First-principles data

carbon adatom on oxygen-precovered molybdenum (110) (10.7 × 10¹⁴ O atoms/cm²) (cell cross-section 1.12 nm^2) was studied in rev-vdW-DF2 (remark: the layer has a lower arrangement that the search missed), where its shortest C-Mo distance (adsorbate C, surface Mo) equals 1.98 angstrom.